| crystal | space group | case | method | remark | result |
|---|---|---|---|---|---|
| GaN(0001) with three OH and one H2O per four outermost Ga atoms, one on each | - | Mo atom (in F6Mo; bonded to 6 F, and to O of the surface) of reacted MoF6 (turned into F6MoO (with O from the slab, on Ga)), adsorbed at an areal density of 0.95/nm² | r2SCAN on r2SCAN+rVV10 geometries | the slab has an unscreened polarization field; the surface is metastable, as it has a lower form; other products may be lower | ground-state partial charge on Mo from Bader analysis 3.02 e |
| a-SiO2 of ordinary density, built by bond switching, containing one interstitial Mo atom | - | charge state +2, averaged over the lowest-energy site in each cell | r²SCAN | the glass is a bond-switching model | Bader partial charge of molybdenum 1.51 e; net magnetic moment (spin) 4 μ_B |
| Mo(110) with one threefold-site O atom per two top-layer Mo atoms (2×1 periodicity) | - | surface Mo atom (bonded to 2 O and 10 Mo, and to N of the adsorbate; 1.0 Å below the adsorbate-free surface's top heavy atom) beside intact adsorbed Ti(NMe2)4, adsorbed at an areal density of 0.89/nm² | r2SCAN on r2SCAN+rVV10 geometries | at best metastable, as a reacted form is lower | ground-state partial charge on Mo from Bader analysis 0.71 e; Bader charge on Mo in the core-hole state, including the charge of the hole 0.24 e |
| cobalt disilicide (CoSi2) | #225 | (111) cleavage through a layer of substitutional Mo on Co sites, fluorite type, Mo at 2.05 per nm² (1 per 4 in-plane primitive cells), neutral, cleavage between atomic planes 1.53 Å apart, Si-outermost on each side, Mo already in the bulk prior to cleaving | r²SCAN | - | partial charge on molybdenum from Bader analysis -0.09 e; shortest Mo-Si interatomic distance 2.401 Å; expansion perpendicular to the sheet 0.11 Å |
| clean (110) face of TiO2 in the rutile structure | - | Mo atom (in ClMoO2; bonded to 2 O and Cl, and to O of the surface) of reacted MoO2Cl2 (split into ClMoO2 (on O and Ti) and Cl (on Ti)), adsorbed at an areal density of 0.87/nm² | r2SCAN on r2SCAN+rVV10 geometries | other products may be lower; less sure, as electrons probably drifted into a level that the hole pulls down | Bader charge on Mo in the core-hole state, including the charge of the hole 2.27 e; Bader electrons gained by the adsorbate upon core-hole creation (overestimates the charge transfer) 0.48 |
| O(2×2)/Ru(0001) surface with hcp-site O at 1/4 ML coverage | - | Mo atom (bonded to 3 C, and to O and 3 Ru of the surface) of intact adsorbed Mo(C6H6)2, adsorbed at an areal density of 0.99/nm² | r2SCAN on r2SCAN+rVV10 geometries | partly dissociated, with a bond stretched by over 18%; at best metastable, as a reacted form is lower; a bond of the surface opens | ground-state partial charge on Mo from Bader analysis 1.20 e; Bader charge on Mo in the core-hole state, including the charge of the hole 0.78 e; Bader electrons gained by the adsorbate upon core-hole creation (overestimates the charge transfer) 1.28 |
| α-cristobalite SiO2(101) with 4.9 single silanols per nm² | - | Mo atom (in a molecule with no bond to the surface; bonded to 4 N) of intact adsorbed Mo(NMe2)4, coverage 0.61 per nm² | r2SCAN on r2SCAN+rVV10 geometries | - | ground-state partial charge on Mo from Bader analysis 1.81 e; Bader charge on Mo in the core-hole state, including the charge of the hole 1.59 e; Bader electrons gained by the adsorbate upon core-hole creation (overestimates the charge transfer) 0.07 |
| zirconium disilicide (ZrSi2) | #63 | Mo diffusing by the vacancy mechanism, substitutional on the Zr site, bound to V_Zr, lattice parameters c < a < b | r²SCAN | - | net Bader charge of the Mo atom in the transition state 0.14 e; local magnetic moment on Mo in the transition state 0 μ_B; relaxation volume at the saddle point 0.3 Å3; minimum Mo-Si distance at the transition state 2.36 Å |
| an extra Mo atom in amorphous Hf2Si2O5N2 | - | charge 0, mean over cells | r²SCAN | a learned potential made the glass | Bader charge of Mo at the transition state of migration 0.78 e; total magnetic moment at the transition state of migration 1 μ_B; d_NN(Mo) at the migration transition state 2.12 Å; strain energy of the glass at the transition state of migration 2.33 eV |
| bare Pt(111) slab | - | Mo atom (in F5Mo; bonded to 5 F, and to Pt of the surface) of the adsorbed product of the step MoF6 → MoF5* + F*, adsorbed at an areal density of 0.94/nm² | r2SCAN on r2SCAN+rVV10 geometries | the program warned about the relaxation's electronic state; the product may have lower forms | ground-state partial charge on Mo from Bader analysis 2.80 e; Bader charge on Mo in the core-hole state, including the charge of the hole 2.35 e; Bader electrons gained by the adsorbate upon core-hole creation (overestimates the charge transfer) 1.21 |
| m-HfO2(010) between two Mo(110) contacts (5.6 extra O/nm²) | - | Mo atom (bonded to 1 O at 2.03 Å, 8 Mo at 2.51 to 3.23 Å and 1 Y at 3.56 Å; bonded to the added Y; in the electrode's outer plane) at Y on Hf's site (3.0 Å into the monoclinic HfO2(010) from the electrode's outer plane) in a stack | r²SCAN | one small model of the interface; atoms move off their sites | Bader partial charge q of molybdenum (ground state) 0.23 e |
| hydroxylated (-111) face of monoclinic-phase HfO2 bearing 2.3 terminal and 2.3 bridging OH groups per square nanometer | - | Mo atom (bonded to 4 N, and to 2 O of the surface) of intact adsorbed Mo(NtBu)2(NMe2)2, adsorbed at an areal density of 0.57/nm² | r2SCAN on r2SCAN+rVV10 geometries | - | ground-state partial charge on Mo from Bader analysis 2.29 e; Bader charge on Mo in the core-hole state, including the charge of the hole 1.97 e; Bader electrons gained by the adsorbate upon core-hole creation (overestimates the charge transfer) 0.23 |